A neutral Te vacancy in Hf3 S4 Te2 (P-3m1) (36 atoms per supercell) was studied in HSE06+D3(BJ), where its density of states within about 0.4 eV of the Fermi level equals 0.177 states/eV per atom. Within r2SCAN+rVV10, Pd2 Pt1 Ru3 Si3 (Pm) is found to have a density of states within about 0.4 eV of the Fermi level of 0.638 states/eV per atom. Within GGA-PBEsol, a Bi-for-Sn substitution in Ge1 Sn2 Te4 (P-1) (1/10 substitution) is found to have a density of states within about 0.4 eV of the Fermi level of 0.377 states/eV per atom. Within OFR2, Mo3 Ni1 (Pm-3n) is found to have a density of states within about 0.4 eV of the Fermi level of 1.101 states/eV per atom. Within r²SCAN, Ge1 Si3 Sn2 (P3m1) is found to have a density of states within about 0.4 eV of the Fermi level of 0.159 states/eV per atom. Hf3 Ni1 O1 (Cmcm) was studied in HSE, where its density of states within about 0.4 eV of the Fermi level equals 0.462 states/eV per atom. A neutral Pd vacancy in Sc2PtPd (P4/mmm) (32-atom cell) was studied in r2SCAN-L, where its density of states within about 0.4 eV of the Fermi level equals 0.690 states/eV per atom. Within r2SCAN+SOC, a neutral Zr vacancy (site 3 of 3) in As2 Hf1 Sb2 Zr3 (P3m1) (32 atoms per supercell) is found to have a density of states within about 0.4 eV of the Fermi level of 0.417 states/eV per atom. Within HISS, a neutral H interstitial defect in Au3 Cu5 Sn8 (P-3m1) (48 atoms per supercell) is found to have a density of states within about 0.4 eV of the Fermi level of 0.268 states/eV per atom. A neutral Pt vacancy (site 1 of 3) in Pt5AgZn6 (Cmmm) (36-atom cell) was studied in BEEF-vdW, where its density of states within about 0.4 eV of the Fermi level equals 0.251 states/eV per atom. YbNi2P2 (Fmmm) was studied in HSE, where its density of states within about 0.4 eV of the Fermi level equals 0.339 states/eV per atom. Within r²SCAN, Ca1 Ir1 Sn1 (P31m) is found to have a density of states within about 0.4 eV of the Fermi level of 0.462 states/eV per atom. A Pt-for-vanadium substitution in L12 VCo3 (1/8 substitution) was studied in DFT-LDA, where its density of states within about 0.4 eV of the Fermi level equals 1.242 states/eV per atom. Within MS1, a neutral Cu vacancy (next to 3 Al and 8 Cu) in Al3 Cu7 Ru2 (P3m1) (36 atoms per supercell) is found to have a density of states within about 0.4 eV of the Fermi level of 0.487 states/eV per atom. Nb8 V1 (I4/mmm) was studied in HSE, where its density of states within about 0.4 eV of the Fermi level equals 1.170 states/eV per atom. Within MS-B86bl, Ir1 La1 O4 (P21/c) is found to have a density of states within about 0.4 eV of the Fermi level of 0.634 states/eV per atom.